bare amorphous HfO2, reaction Hf* + 2 BBr3(g) → [2 B in Hf's place, with 2 Br adsorbed]* + HfBr4(g) at a top Hf atom (originally bonded to 5 O), 1.19 nm² cell by ωB97M-V//r2SCAN+rVV10 (remark: not checked against measurements; one patch of a glass that a learned potential made; the new atom lies far from the old one's site) → calculated reaction energy of the conversion reaction -4.93 eV
bare (10-10) surface of wurtzite ZnO, reaction Zn* + Al(CH3)3(g) → [1 Al in Zn's place, with 1 CH3 adsorbed]* + Zn(CH3)2(g) at a top Zn atom (originally bonded to 3 O), 1.34 nm² cell by r2SCAN+rVV10 (remark: not checked against measurements) → calculated reaction energy of the conversion reaction -2.71 eV